Relaxed structures from a DFT study of vanadium (V, which isn't a vacancy) on Ga's site in Ga3AlP4 (P-43m)

They can include metastable forms and reference structures, such as a clean host or a free molecule. Learned potentials proposed many of the starting structures, and made any amorphous part.

A periodic cell (Al6Ga17P24V, charge +2), relaxed in r2SCAN:
48
Lattice="-5.4595 -5.4595 5.4595 -5.4595 5.4595 5.4595 -5.4595 0 -10.9189" pbc="T T T"
P -6.788 1.407 -6.867
Ga -8.159 -2.678 -5.489
Al -10.888 0.014 -5.473
Al -5.405 0.001 -5.455
Ga -8.213 2.782 -5.432
P -12.258 -1.394 -4.057
P -6.806 -1.354 -4.109
P -9.546 1.366 -4.1
P -9.594 -4.045 -4.045
Ga -8.148 0.027 -2.774
V -10.92 -2.713 -2.723
Ga -13.687 0.027 -2.687
Ga -2.727 -0.02 -2.73
Ga -10.916 2.737 -2.731
Ga -5.456 2.722 -2.717
P -9.576 -1.389 -1.398
P -4.089 -1.372 -1.364
P -12.287 1.369 -1.36
P -6.823 1.356 -1.359
P -9.548 4.079 -1.362
Ga -8.156 -2.771 0.027
Al -10.945 0.015 0.016
Al -5.457 -0.013 -0.007
Al -0.05 0.002 -0.005
Ga -8.181 2.715 0.01
P -9.547 -4.088 1.377
P -12.28 -1.359 1.376
P -6.822 -1.362 1.36
P -9.542 1.349 1.36
P -4.108 1.371 1.368
P -6.824 4.086 1.365
Ga -5.457 -2.737 2.716
Ga -8.186 -0.014 2.73
Ga -2.749 -0.021 2.675
Ga -10.896 2.728 2.718
Ga -5.476 2.726 2.738
Ga -13.623 -0.02 2.787
P -6.827 -4.088 4.082
P -9.552 -1.36 4.098
P -4.095 -1.36 4.088
P -6.829 1.348 4.1
P -12.262 1.374 4.09
P -4.114 4.106 4.109
Ga -8.219 -2.771 5.429
Ga -8.193 2.715 5.449
Al -10.92 -0.012 5.466
P -9.551 1.357 6.817
P -6.825 4.08 6.821

A periodic cell (Al6Ga17P24V, atomic moments summing to 1.8 μB), relaxed in r2SCAN:
48
Lattice="-5.4595 -5.4595 5.4595 -5.4595 5.4595 5.4595 -5.4595 0 -10.9189" pbc="T T T"
P -9.557 -1.366 -6.819
P -6.833 1.35 -6.816
Ga -8.18 -2.729 -5.467
Al -5.451 -0.003 -5.454
Ga -8.195 2.73 -5.453
P -9.543 -4.106 -4.098
P -6.821 -1.366 -4.095
P -9.553 1.366 -4.093
V -10.919 -2.721 -2.726
Ga -8.176 0.009 -2.736
Ga -2.73 -0.007 -2.73
Ga -10.916 2.732 -2.729
P -4.097 -1.366 -1.362
P -12.281 1.366 -1.367
P -6.817 1.368 -1.364
P -9.55 4.091 -1.36
P -9.54 -1.35 -1.35
Ga -8.178 -2.735 0.008
Al -10.918 0.012 0.007
Al -5.456 0.002 0.002
Al -0.003 0 -0.004
Ga -8.184 2.727 0.001
P -9.548 -4.095 1.369
P -12.276 -1.367 1.361
P -6.818 -1.364 1.367
P -9.546 1.369 1.37
P -4.093 1.364 1.365
P -6.819 4.094 1.364
Ga -10.915 -2.731 2.727
Ga -5.457 -2.732 2.733
Ga -13.639 -0.012 2.733
Ga -8.185 -0.004 2.729
Ga -2.733 -0.013 2.726
Ga -10.917 2.729 2.73
Ga -5.458 2.728 2.727
P -6.827 -4.096 4.088
P -9.554 -1.361 4.091
P -12.278 1.364 4.095
P -6.826 1.369 4.091
P -4.096 4.093 4.095
Ga -8.196 -2.736 5.448
Al -10.919 0.001 5.459
Al -5.457 0.011 5.454
Ga -8.19 2.728 5.459
P -6.836 -1.352 6.81
P -9.557 1.368 6.823
P -6.821 4.091 6.821
Ga -8.198 0.008 8.194

A periodic cell (Al6Ga17P24V, charge -2, atomic moments summing to 2.7 μB), relaxed in r2SCAN:
48
Lattice="-5.4595 -5.4595 5.4595 -5.4595 5.4595 5.4595 -5.4595 0 -10.9189" pbc="T T T"
P -6.822 -1.344 -9.542
Ga -8.205 0.008 -8.152
P -9.55 -1.394 -6.803
P -6.873 1.348 -6.782
Ga -8.161 -2.782 -5.469
Al -5.482 0.017 -5.459
Al -10.894 -5.435 -5.447
Ga -8.214 2.686 -5.449
P -9.53 -4.075 -4.12
P -6.817 -1.383 -4.097
P -9.572 1.337 -4.073
V -10.934 -2.743 -2.704
Ga -5.465 -2.734 -2.724
Ga -8.186 -0.026 -2.708
Ga -2.731 -0.002 -2.73
Ga -10.917 2.717 -2.73
P -6.828 -4.091 -1.355
P -4.1 -1.359 -1.356
P -12.257 1.334 -1.391
P -6.809 1.387 -1.373
P -9.556 4.117 -1.374
P -9.51 -1.38 -1.337
Ga -8.171 -2.699 0.018
Al -10.889 -0.03 -0.017
Al -5.461 0.018 0.008
Ga -8.191 2.75 -0.017
P -12.288 -1.378 1.343
P -9.542 -4.095 1.362
P -6.797 -1.345 1.399
P -9.552 1.381 1.357
P -4.088 1.37 1.356
P -6.817 4.105 1.357
Ga -10.916 -2.716 2.705
Ga -13.647 0.022 2.688
Ga -8.182 0.031 2.729
Ga -5.45 2.733 2.722
Ga -5.457 -2.731 2.753
P -6.834 -4.101 4.097
P -9.572 -1.339 4.062
P -6.812 1.384 4.099
P -4.098 4.085 4.099
Ga -8.201 -2.702 5.439
Al -10.914 0.016 5.45
Al -5.475 -0.031 5.473
Ga -8.178 2.747 5.473
P -6.844 -1.39 6.782
P -9.555 1.376 6.829
Ga -8.175 -0.037 8.158

A periodic cell (Al6Ga17P24V, charge -4), relaxed in r2SCAN:
48
Lattice="-5.4595 -5.4595 5.4595 -5.4595 5.4595 5.4595 -5.4595 0 -10.9189" pbc="T T T"
Ga -8.191 -0.023 -8.172
P -9.562 -1.376 -6.813
P -6.863 1.35 -6.795
Ga -8.172 -2.744 -5.467
Al -5.467 0 -5.47
Ga -8.187 2.734 -5.461
Al -10.924 -0.027 -5.426
P -9.544 -4.066 -4.106
P -6.814 -1.367 -4.102
P -9.556 1.358 -4.085
P -12.269 4.102 -4.099
P -12.181 -1.428 -4.049
V -10.949 -2.852 -2.708
Ga -8.222 -0.039 -2.7
Ga -2.721 0.005 -2.739
Ga -10.91 2.717 -2.729
Ga -5.44 2.71 -2.749
P -9.621 -1.46 -1.448
P -15.002 -1.356 -1.374
P -4.087 -1.37 -1.365
P -12.261 1.346 -1.385
P -6.8 1.369 -1.377
P -9.545 4.104 -1.373
Al -10.875 -0.039 -0.065
Ga -8.202 -2.689 -0.04
Al -16.339 0.01 0
Al -5.439 0.019 -0.003
Ga -8.184 2.721 -0.019
P -9.537 -4.104 1.342
P -12.252 -1.374 1.34
P -6.801 -1.354 1.361
P -9.559 1.358 1.351
P -4.073 1.356 1.351
P -6.806 4.089 1.352
Ga -5.457 -2.739 2.735
Ga -13.633 0.002 2.674
Ga -8.173 0.028 2.715
Ga -10.924 2.711 2.725
Ga -5.431 2.717 2.716
P -6.828 -4.102 4.095
P -9.543 -1.359 4.078
P -12.275 1.351 4.099
P -6.799 1.362 4.085
Al -10.906 0.014 5.447
Ga -8.147 -2.681 5.479
Ga -8.167 2.731 5.455
P -9.555 1.376 6.816
Ga -8.139 -0.034 8.128

A periodic cell (Al6Ga17P24V, charge -4, atomic moments summing to 2.1 μB), relaxed in r2SCAN:
48
Lattice="-5.4595 -5.4595 5.4595 -5.4595 5.4595 5.4595 -5.4595 0 -10.9189" pbc="T T T"
P -6.816 -1.335 -9.54
Ga -8.205 0.012 -8.152
P -9.551 -1.39 -6.801
P -6.885 1.358 -6.765
P -9.564 4.087 -6.808
Ga -8.149 -2.784 -5.483
Al -5.477 0.025 -5.459
Al -10.897 -5.423 -5.444
Al -10.936 -0.039 -5.44
Ga -8.227 2.689 -5.434
P -9.529 -4.049 -4.125
P -6.81 -1.385 -4.107
P -9.581 1.327 -4.065
V -10.944 -2.772 -2.696
Ga -8.185 -0.04 -2.707
Ga -2.731 -0.002 -2.731
Ga -10.917 2.715 -2.729
P -6.822 -4.094 -1.357
P -4.103 -1.351 -1.356
P -12.248 1.322 -1.397
P -6.809 1.386 -1.37
P -9.561 4.128 -1.374
P -9.514 -1.407 -1.347
Ga -8.155 -2.702 0.021
Al -10.882 -0.041 -0.027
Al -5.458 0.022 0.007
Ga -8.191 2.758 -0.022
P -12.289 -1.371 1.339
P -9.548 1.375 1.348
P -9.54 -4.091 1.361
P -6.787 -1.335 1.401
P -4.091 1.371 1.358
P -6.816 4.111 1.357
Ga -10.92 -2.716 2.704
Ga -13.651 0.032 2.684
Ga -8.182 0.033 2.729
Ga -10.917 2.721 2.732
Ga -5.455 2.73 2.726
Ga -5.454 -2.733 2.751
P -6.837 -4.097 4.096
P -9.582 -1.333 4.061
P -6.814 1.379 4.108
Ga -8.209 -2.703 5.434
Al -10.916 0.018 5.452
Ga -8.176 2.757 5.472
P -6.835 -1.411 6.789
P -9.554 1.377 6.822
Ga -8.174 -0.044 8.154

A periodic cell (Al6Ga17P24V, charge -3, atomic moments summing to 3.1 μB), relaxed in r2SCAN:
48
Lattice="-5.4595 -5.4595 5.4595 -5.4595 5.4595 5.4595 -5.4595 0 -10.9189" pbc="T T T"
P -6.823 -1.355 -9.543
Ga -8.194 -0.011 -8.135
P -9.574 -1.396 -6.791
P -6.851 1.341 -6.803
Al -5.487 0.011 -5.471
Ga -8.191 2.672 -5.471
Ga -8.183 -2.784 -5.449
Al -10.946 -0.025 -5.427
P -9.521 -4.124 -4.121
P -6.825 -1.377 -4.091
P -9.566 1.344 -4.077
V -10.912 -2.769 -2.73
Ga -5.475 -2.729 -2.72
Ga -8.192 -0.017 -2.699
Ga -2.729 -0.004 -2.73
Ga -10.917 2.707 -2.729
P -6.839 -4.098 -1.364
P -9.539 -1.361 -1.36
P -4.106 -1.352 -1.356
P -12.267 1.344 -1.382
P -6.798 1.397 -1.37
P -9.554 4.106 -1.373
Ga -8.194 -2.686 -0.011
Al -16.35 0.008 0.013
Al -10.887 -0.023 -0.028
Al -5.457 0.024 0.011
Ga -8.192 2.748 -0.012
P -12.261 -1.398 1.333
P -9.539 -4.1 1.352
P -6.814 -1.332 1.389
P -9.561 1.388 1.365
P -4.074 1.36 1.364
P -6.811 4.106 1.358
Ga -10.896 -2.717 2.706
Ga -13.639 -0.011 2.677
Ga -8.187 0.043 2.731
Ga -5.439 2.73 2.718
Ga -5.477 -2.719 2.753
P -6.834 -4.1 4.106
P -9.562 -1.332 4.074
P -6.809 1.389 4.096
P -4.092 4.081 4.092
Al -10.92 0.023 5.449
Ga -8.177 -2.688 5.47
Ga -8.182 2.75 5.468
P -6.835 -1.363 6.825
P -9.575 1.396 6.826
Ga -8.183 -0.015 8.159

A periodic cell (Al6Ga17P24V, charge -3, atomic moments summing to 2.4 μB), relaxed in r2SCAN:
48
Lattice="-5.4595 -5.4595 5.4595 -5.4595 5.4595 5.4595 -5.4595 0 -10.9189" pbc="T T T"
P -6.818 -1.347 -9.546
Ga -8.198 0.014 -8.155
P -9.545 -1.394 -6.806
P -6.868 1.355 -6.777
Al -10.898 -5.434 -5.454
Ga -8.158 -2.792 -5.471
Al -5.479 0.019 -5.453
Ga -8.219 2.676 -5.446
P -9.542 -4.065 -4.123
P -6.813 -1.39 -4.098
P -9.577 1.334 -4.071
V -10.933 -2.738 -2.698
Ga -5.461 -2.734 -2.722
Ga -8.183 -0.029 -2.706
Ga -2.731 -0.01 -2.73
Ga -10.917 2.711 -2.73
P -6.83 -4.095 -1.354
P -4.104 -1.347 -1.354
P -12.254 1.332 -1.39
P -6.811 1.389 -1.371
P -9.559 4.116 -1.371
P -9.507 -1.386 -1.33
Ga -8.166 -2.699 0.026
Al -10.887 -0.031 -0.011
Al -5.461 0.018 0.008
Ga -8.193 2.759 -0.015
P -12.294 -1.376 1.344
P -9.544 -4.097 1.365
P -6.79 -1.335 1.403
P -9.55 1.377 1.356
P -4.085 1.367 1.354
P -6.817 4.116 1.357
Ga -10.921 -2.709 2.703
Ga -13.655 0.031 2.688
Ga -8.182 0.023 2.729
Ga -5.453 2.733 2.719
Ga -5.452 -2.727 2.754
P -6.833 -4.103 4.092
P -9.579 -1.329 4.059
P -6.812 1.379 4.101
P -4.102 4.079 4.099
Ga -8.204 -2.7 5.431
Al -10.916 0.014 5.451
Al -5.476 -0.033 5.467
Ga -8.177 2.755 5.468
P -6.839 -1.402 6.776
P -9.551 1.375 6.826
Ga -8.173 -0.041 8.154

A periodic cell (Al6Ga17P24V, charge -1, atomic moments summing to 2.4 μB), relaxed in r2SCAN:
48
Lattice="-5.4595 -5.4595 5.4595 -5.4595 5.4595 5.4595 -5.4595 0 -10.9189" pbc="T T T"
P -6.817 -1.348 -9.553
P -6.917 1.323 -6.728
Ga -8.155 -2.739 -5.491
Al -10.925 -0.006 -5.449
Al -5.472 -0.001 -5.439
Ga -8.225 2.732 -5.423
P -9.497 -4.085 -4.151
P -12.255 -1.371 -4.094
P -6.821 -1.377 -4.086
P -9.568 1.36 -4.072
V -10.949 -2.847 -2.698
Ga -8.188 -0.009 -2.714
Ga -2.729 0.002 -2.73
Ga -10.918 2.728 -2.728
P -6.825 -4.092 -1.356
P -9.56 -1.37 -1.386
P -4.096 -1.363 -1.362
P -12.263 1.357 -1.387
P -6.813 1.38 -1.368
P -9.555 4.113 -1.369
Ga -8.195 -2.698 -0.01
Al -16.356 0.014 -0.006
Al -10.898 -0.012 -0.021
Al -5.457 0.013 0
Ga -8.19 2.74 -0.009
P -9.542 -4.089 1.362
P -12.273 -1.365 1.358
P -6.815 -1.356 1.368
P -9.55 1.371 1.362
P -4.088 1.371 1.357
P -6.819 4.099 1.362
Ga -10.91 -2.724 2.721
Ga -5.461 -2.734 2.735
Ga -13.639 0.01 2.704
Ga -8.183 0.012 2.728
Ga -2.748 -0.007 2.745
Ga -10.92 2.723 2.734
Ga -5.451 2.732 2.725
P -6.832 -4.094 4.095
P -9.554 -1.352 4.089
P -4.104 -1.377 4.101
P -6.817 1.376 4.091
Ga -8.176 -2.698 5.464
Al -10.916 0.011 5.459
Ga -8.181 2.739 5.464
P -9.551 1.373 6.824
Ga -8.17 -0.016 8.164
P -9.552 -1.363 9.548

A periodic cell (Al6Ga17P24V, charge +1, atomic moments summing to 1 μB), relaxed in r2SCAN:
48
Lattice="-5.4595 -5.4595 5.4595 -5.4595 5.4595 5.4595 -5.4595 0 -10.9189" pbc="T T T"
P -6.836 1.385 -6.855
Ga -8.167 -2.696 -5.481
Al -10.905 0 -5.458
Al -5.43 0.011 -5.467
Ga -8.208 2.763 -5.44
P -9.543 -4.07 -4.057
P -12.298 -1.376 -4.057
P -6.809 -1.351 -4.108
P -9.553 1.369 -4.099
Ga -8.154 0.029 -2.761
V -10.917 -2.718 -2.722
Ga -2.727 -0.016 -2.731
Ga -10.917 2.737 -2.73
Ga -5.452 2.725 -2.725
P -9.533 -1.371 -1.397
P -4.091 -1.373 -1.367
P -12.282 1.37 -1.36
P -6.815 1.365 -1.363
P -9.548 4.086 -1.36
Ga -8.166 -2.755 0.016
Al -10.929 0.003 0
Al -5.455 -0.007 -0.006
Al -0.025 0.012 0.009
Ga -8.183 2.718 0.004
P -9.547 -4.094 1.371
P -12.274 -1.364 1.367
P -6.821 -1.362 1.362
P -9.543 1.351 1.36
P -4.101 1.365 1.367
P -6.822 4.085 1.367
Ga -5.463 -2.736 2.724
Ga -8.186 -0.012 2.73
Ga -2.744 -0.021 2.703
Ga -10.908 2.726 2.718
Ga -5.465 2.724 2.74
Ga -13.63 -0.02 2.757
P -6.828 -4.095 4.089
P -9.553 -1.361 4.097
P -4.102 -1.365 4.093
P -12.271 1.365 4.092
P -6.828 1.35 4.1
P -4.108 4.109 4.108
Ga -8.206 -2.754 5.442
Al -10.92 -0.006 5.465
Ga -8.19 2.718 5.454
P -9.558 1.365 6.821
P -6.826 4.086 6.82
Ga -8.219 0.028 8.218

A periodic cell (Al12Ga35P48V, atomic moments summing to 1.8 μB), relaxed in r2SCAN:
96
Lattice="5.4595 10.9189 5.4595 5.4595 5.4595 -10.9189 -5.4595 10.9189 -5.4595" pbc="T T T"
Ga 0.001 13.651 -13.647
P 1.367 15.018 -12.284
P 4.096 17.748 -12.281
Ga 2.728 8.196 -10.921
Al 0.001 10.916 -10.916
Ga -2.727 13.649 -10.923
Ga 2.729 13.644 -10.922
Al -0.003 16.372 -10.915
Al 5.458 16.379 -10.919
Ga 2.732 19.114 -10.916
P 1.362 12.285 -9.554
P -1.368 15.011 -9.55
P 4.09 15.015 -9.558
P 1.362 17.745 -9.562
P 4.096 20.476 -9.553
P 6.822 23.201 -9.553
P 4.098 9.553 -9.547
Ga -0.001 8.191 -8.189
V 5.463 8.165 -8.186
Ga -2.731 10.924 -8.188
Ga 2.73 10.925 -8.189
Ga 0.001 13.651 -8.189
Ga 5.458 13.651 -8.19
Ga 2.728 16.382 -8.192
Ga 0 19.105 -8.188
Ga 5.459 19.108 -8.189
Ga 2.727 21.839 -8.192
P 4.081 6.818 -6.808
P 1.363 9.56 -6.828
P 6.826 9.56 -6.829
P -1.36 12.287 -6.826
P 4.1 12.283 -6.822
P 1.367 15.016 -6.827
P 6.825 15.016 -6.825
P 4.097 17.742 -6.825
P 9.556 17.744 -6.816
P 1.365 20.474 -6.827
P 6.821 20.475 -6.827
P 4.098 23.199 -6.825
Al 0.001 5.46 -5.459
Ga -2.73 8.189 -5.456
Ga 2.72 8.195 -5.453
Al -0.001 10.919 -5.46
Al 5.461 10.915 -5.458
Ga 2.732 13.647 -5.462
Ga 8.189 13.647 -5.459
Ga -2.723 13.656 -5.47
Al 0.002 16.374 -5.459
Al 5.46 16.378 -5.459
Ga 2.731 19.107 -5.461
P 1.358 6.829 -4.093
P -1.362 9.555 -4.096
P 4.094 9.555 -4.091
P -4.081 12.279 -4.11
P 1.364 12.284 -4.099
P 6.817 12.286 -4.098
P -1.366 15.017 -4.094
P 4.094 15.015 -4.096
P 9.55 15.016 -4.094
P 1.363 17.743 -4.098
P 6.821 17.749 -4.1
P 4.091 20.476 -4.094
Ga -2.728 5.46 -2.726
Ga 2.729 5.463 -2.732
Ga -0.003 8.192 -2.728
Ga -2.723 10.919 -2.73
Ga 2.728 10.919 -2.728
Ga 0.001 13.648 -2.73
Ga 5.456 13.648 -2.729
Ga 2.731 16.38 -2.729
Ga 8.182 16.379 -2.731
Ga 0 19.108 -2.734
P 1.363 4.097 -1.373
P -1.357 6.821 -1.361
P 4.096 6.822 -1.361
P 1.362 9.556 -1.364
P 4.097 12.282 -1.363
P 1.366 15.015 -1.366
P 6.821 15.014 -1.368
P -1.36 17.746 -1.365
P 4.096 17.745 -1.362
P 1.366 20.47 -1.37
Al 0.001 5.454 0.001
Ga 2.728 8.188 0
Al 5.461 10.917 0.001
Ga 2.73 13.647 0.001
Al 0.001 16.376 0
Al 0.003 21.831 -0.002
P 1.36 6.826 1.36
P 4.091 9.557 1.364
P 1.362 12.284 1.363
P 6.824 12.288 1.36
P 4.095 15.017 1.364
Ga 2.732 5.467 2.727
Ga 2.732 10.924 2.732
Ga 5.456 13.646 2.729

A periodic cell (Al12Ga35P48V, charge -1, atomic moments summing to 2.3 μB), relaxed in r2SCAN:
96
Lattice="5.4595 10.9189 5.4595 5.4595 5.4595 -10.9189 -5.4595 10.9189 -5.4595" pbc="T T T"
P 1.362 17.742 -14.992
Ga 0.001 13.653 -13.647
P 1.365 15.016 -12.284
P 4.09 17.744 -12.283
Al 0.001 10.919 -10.92
Ga -2.727 13.646 -10.91
Ga 2.724 13.646 -10.924
Al -0.004 16.353 -10.896
Ga 2.717 19.128 -10.93
P 4.038 9.641 -9.64
P 1.346 12.297 -9.552
P 4.096 15.013 -9.558
P 1.367 17.742 -9.557
P 4.098 20.475 -9.556
P -1.37 14.998 -9.528
Ga 2.745 5.457 -8.158
Ga 0.012 8.186 -8.188
V 5.351 8.215 -8.23
Ga -2.724 10.914 -8.185
Ga 2.723 10.936 -8.202
Ga 8.17 10.903 -8.167
Ga -0.012 13.641 -8.172
Ga 5.462 13.646 -8.19
Ga 2.731 16.379 -8.191
Ga 0 19.102 -8.195
Ga 5.454 19.111 -8.197
Ga 2.734 21.84 -8.194
P 4.113 6.772 -6.771
P 1.384 9.545 -6.827
P 6.813 9.531 -6.836
P -1.354 12.269 -6.816
P 4.102 12.281 -6.822
P 1.366 15.015 -6.821
P 6.83 15.013 -6.824
P 4.102 17.74 -6.82
P 1.367 20.474 -6.83
P 6.808 20.478 -6.841
P 4.095 23.204 -6.824
Ga -2.723 8.191 -5.461
Ga 2.74 8.155 -5.455
Al 0.014 10.902 -5.465
Al 5.488 10.903 -5.472
Ga 2.737 13.646 -5.462
Ga 8.199 13.648 -5.454
Al -0.006 16.369 -5.454
Al 5.476 16.381 -5.452
Ga 2.732 19.107 -5.461
Ga 8.182 19.124 -5.477
Al -5.433 10.927 -5.443
Ga -2.745 13.621 -5.445
P 1.353 6.818 -4.086
P -1.353 9.554 -4.103
P 4.098 9.553 -4.102
P 1.366 12.284 -4.1
P 6.822 12.287 -4.095
P -1.375 15.014 -4.095
P 4.099 15.018 -4.097
P 9.555 15.019 -4.093
P 1.364 17.742 -4.099
P 6.843 17.744 -4.09
P 4.1 20.47 -4.095
Ga 0.003 2.728 -2.723
Ga -2.73 5.463 -2.731
Ga 2.725 5.452 -2.722
Ga -0.003 8.194 -2.738
Ga -2.735 10.923 -2.747
Ga 2.735 10.915 -2.737
Ga -0.01 13.644 -2.734
Ga 5.457 13.643 -2.727
Ga 2.732 16.378 -2.729
Ga -0.001 19.104 -2.729
P 1.363 4.093 -1.358
P -1.363 6.841 -1.381
P 4.097 6.824 -1.362
P 1.367 9.559 -1.37
P 4.095 12.279 -1.362
P 1.363 15.013 -1.371
P 6.817 15.002 -1.364
P -1.363 17.742 -1.366
P 4.101 17.741 -1.365
P 1.363 20.47 -1.369
Al -0.005 5.48 -0.02
Ga 2.727 8.187 0.001
Al -0.005 10.921 -0.008
Al 5.463 10.912 0.001
Ga 2.728 13.648 -0.001
Al 0.001 16.378 0
Al 5.46 16.37 0.002
P 1.366 6.825 1.362
P 4.093 9.556 1.364
P 1.362 12.283 1.361
P 6.823 12.277 1.367
P 4.093 15.01 1.366
P 1.364 17.747 1.358
Ga 2.734 10.924 2.735
P 4.1 12.283 4.101

A periodic cell (Al12Ga35P48V, charge +1, atomic moments summing to 1 μB), relaxed in r2SCAN:
96
Lattice="5.4595 10.9189 5.4595 5.4595 5.4595 -10.9189 -5.4595 10.9189 -5.4595" pbc="T T T"
P 1.388 17.772 -14.984
Ga 2.753 16.363 -13.621
P 4.097 12.269 -12.269
P 1.363 15.009 -12.283
Al 5.445 5.471 -10.911
Ga 2.734 13.648 -10.912
Al 0.016 16.385 -10.921
Ga 2.749 19.092 -10.9
P 1.361 12.285 -9.556
P -1.368 15.028 -9.565
P 4.095 15.018 -9.554
P 1.362 17.748 -9.55
P 4.096 20.482 -9.556
P 4.093 9.527 -9.509
V 5.463 8.175 -8.184
Ga -2.735 10.925 -8.19
Ga 2.714 10.947 -8.164
Ga 0.002 13.667 -8.191
Ga 5.461 13.657 -8.188
Ga 2.735 16.38 -8.186
Ga 5.459 19.105 -8.189
Ga 2.73 21.84 -8.189
Ga 5.459 24.561 -8.189
P 6.831 9.534 -6.861
P 4.078 6.85 -6.848
P 1.354 9.563 -6.828
P -1.368 12.291 -6.826
P 4.099 12.295 -6.82
P 1.365 15.024 -6.823
P 6.826 15.019 -6.826
P 4.094 17.749 -6.821
P 1.367 20.478 -6.827
P 6.823 20.481 -6.823
P 4.094 23.206 -6.822
Ga 2.729 2.731 -5.461
Ga -2.73 8.192 -5.459
Al -0.001 10.93 -5.453
Al 5.444 10.915 -5.465
Ga 8.186 13.648 -5.466
Ga -2.71 13.683 -5.481
Ga 2.728 13.658 -5.456
Al 0.007 16.392 -5.459
Al 5.455 16.377 -5.466
Ga 2.729 19.114 -5.459
Ga 8.174 19.093 -5.476
Al 5.454 21.837 -5.457
Ga 2.709 8.221 -5.442
P 1.358 6.823 -4.104
P -1.363 9.554 -4.093
P 4.095 9.56 -4.09
P 1.364 12.291 -4.096
P 6.824 12.275 -4.11
P -1.357 15.022 -4.095
P 4.093 15.021 -4.096
P 9.556 15.012 -4.097
P 1.366 17.753 -4.091
P 6.813 17.75 -4.099
P 4.09 20.481 -4.092
Ga 8.17 16.364 -2.755
Ga -2.731 5.46 -2.731
Ga 2.732 5.471 -2.733
Ga 0.005 8.19 -2.722
Ga 5.46 8.193 -2.724
Ga 2.728 10.93 -2.726
Ga 5.452 13.644 -2.74
Ga 0.008 13.654 -2.728
Ga 2.731 16.384 -2.728
Ga 0 19.118 -2.728
Ga 5.449 19.111 -2.731
P 1.361 4.102 -1.373
P 4.095 6.829 -1.365
P 1.368 9.559 -1.366
P -1.35 12.288 -1.359
P 4.099 12.286 -1.362
P 1.368 15.019 -1.367
P 6.824 15.012 -1.373
P -1.358 17.747 -1.36
P 4.095 17.748 -1.362
P 1.362 20.491 -1.351
Al 0.018 5.456 0.01
Ga 2.735 8.196 -0.002
Al 0.01 10.918 0.008
Al 5.462 10.918 -0.002
Ga 2.732 13.652 -0.003
Al 0.007 16.377 -0.001
Al 5.454 16.374 -0.007
P 1.363 6.835 1.362
P 4.096 9.561 1.365
P 1.368 12.291 1.363
P 6.822 12.289 1.361
P 4.093 15.018 1.365
P 1.365 17.748 1.362
Ga 2.749 5.486 2.708
Ga 2.728 10.92 2.726
Ga 5.46 13.651 2.722
P 4.098 12.29 4.091

A periodic cell (Al6Ga17P24V, charge +2), relaxed in HSE06:
48
Lattice="-5.4595 -5.4595 5.4595 -5.4595 5.4595 5.4595 -5.4595 0 -10.9189" pbc="T T T"
P -6.782 1.419 -6.878
Ga -8.164 -2.67 -5.486
Al -10.885 0.008 -5.468
Al -5.406 0.009 -5.461
Ga -8.208 2.79 -5.435
P -6.802 -1.349 -4.112
P -9.545 1.369 -4.106
P -4.098 1.373 -4.079
P -9.602 -4.032 -4.033
P -12.246 -1.41 -4.047
Ga -8.155 0.023 -2.779
V -10.922 -2.716 -2.723
Ga -13.677 0.023 -2.68
Ga -2.726 -0.011 -2.73
Ga -10.915 2.737 -2.731
Ga -5.458 2.727 -2.705
P -9.588 -1.407 -1.41
P -4.087 -1.371 -1.37
P -6.827 1.346 -1.358
P -12.286 1.374 -1.353
P -9.552 4.081 -1.359
Ga -8.16 -2.782 0.023
Al -10.948 0.008 0.01
Al -5.451 -0.014 -0.01
Al -0.049 0.01 0.002
Ga -8.179 2.716 0.006
P -6.828 -1.36 1.348
P -9.542 1.341 1.35
P -12.279 -1.354 1.381
P -4.115 1.371 1.374
P -6.826 4.087 1.368
Ga -5.454 -2.733 2.703
Ga -8.187 -0.017 2.73
Ga -2.744 -0.018 2.668
Ga -10.891 2.726 2.712
Ga -5.482 2.727 2.747
Ga -13.63 -0.016 2.79
P -6.814 -4.085 4.079
P -9.547 -1.36 4.112
P -4.095 -1.355 4.083
P -6.83 1.339 4.11
P -12.26 1.373 4.086
P -4.115 4.111 4.113
Ga -8.214 -2.783 5.434
Ga -8.194 2.716 5.45
Al -10.924 -0.012 5.468
P -9.544 1.346 6.817
P -6.822 4.08 6.818

A periodic cell (Al6Ga17P24V, charge +1, net moment 1 μB), relaxed in HSE06:
48
Lattice="-5.4595 -5.4595 5.4595 -5.4595 5.4595 5.4595 -5.4595 0 -10.9189" pbc="T T T"
P -6.833 1.387 -6.859
P -9.571 4.113 -6.804
Ga -8.171 -2.698 -5.474
Al -10.9 -0.004 -5.453
Al -5.425 0.016 -5.472
Ga -8.203 2.762 -5.445
P -9.55 -4.064 -4.054
P -12.292 -1.388 -4.059
P -6.806 -1.347 -4.115
P -9.549 1.369 -4.1
Ga -8.16 0.02 -2.76
V -10.921 -2.721 -2.722
Ga -13.671 0.019 -2.7
Ga -2.727 -0.01 -2.729
Ga -10.916 2.734 -2.73
P -9.542 -1.384 -1.398
P -4.091 -1.371 -1.368
P -12.284 1.371 -1.36
P -6.821 1.363 -1.366
P -9.548 4.089 -1.365
Ga -8.164 -2.76 0.009
Al -10.935 -0.004 -0.005
Al -5.459 -0.007 -0.01
Al -0.03 0.017 0.013
Ga -8.185 2.722 0.003
P -9.548 -4.091 1.37
P -12.275 -1.366 1.371
P -6.827 -1.36 1.356
P -9.55 1.346 1.35
P -4.114 1.363 1.369
P -6.823 4.088 1.367
Ga -10.908 -2.731 2.74
Ga -5.463 -2.731 2.717
Ga -8.187 -0.008 2.729
Ga -2.746 -0.015 2.7
Ga -10.904 2.729 2.713
Ga -5.47 2.729 2.745
Ga -13.629 -0.011 2.757
P -6.823 -4.089 4.089
P -9.546 -1.36 4.104
P -4.1 -1.366 4.093
P -6.823 1.345 4.109
P -12.259 1.363 4.091
Ga -8.209 -2.761 5.449
Al -10.916 -0.007 5.469
Ga -8.188 2.722 5.455
P -9.551 1.362 6.825
P -6.825 4.088 6.824
